Simulation summary

| Compound | Space group | System | Theory | Result |
|---|---|---|---|---|
| Cu | Fm-3m, no. 225 | indium as a solute on the (100) face, unreconstructed, with the step along [011], on the vicinal (9 -1 1) surface with terraces 11.4 Å wide, one In per 7.6 Å of step, with In in place of a top-layer Cu atom in the terrace's middle | DFT (PBEsol) | vertical distance above the unrelaxed terrace plane 0.47 Å; shortest In-Cu interatomic distance 2.62 Å |
| Mo | Im-3m, no. 229 | silver as a solute on the (110) face, unreconstructed, with the step along [1-11], on the vicinal (5 4 -1) surface with terraces 11.5 Å wide, one Ag per 8.1 Å of step, with Ag as an adatom on the terrace | DFT (PBEsol) | vertical distance above the unrelaxed terrace plane 2.07 Å; shortest Ag-Mo interatomic distance 2.71 Å |
| Ru | P63/mmc, no. 194 | silver as a solute on the (0001) face, unreconstructed, with the A step (close-packed, with a square microfacet), on the vicinal (01-19) surface with terraces 10.5 Å wide on average, between A and B steps in turn, one Ag per 8.1 Å of step, with Ag in place of a top-layer Ru atom in the terrace's middle | DFT (PBEsol) | vertical distance above the unrelaxed terrace plane 0.30 Å; shortest Ag-Ru interatomic distance 2.78 Å |
| Ni | Fm-3m | adsorbed atomic O on the (111) surface, unreconstructed, with the A step (close-packed, with a square microfacet), on the vicinal (557) surface with terraces 12.0 Å wide, one O per 7.3 Å of step, with O in the terrace's middle, bonded to 1 Ni of the terrace | DFT (PBEsol) | vertical distance above the unrelaxed terrace plane 1.69 Å; shortest O-Ni interatomic distance 1.65 Å |